Computed values

According to r2SCAN+rVV10, C15H13FO3S in No. 2 has a cell volume per atom of 9.3 Å³ per atom.
At the r2SCAN+U level, dolomite-type CaCo(CO3)2 shows a cell volume per atom of 10.7 Å³ per atom.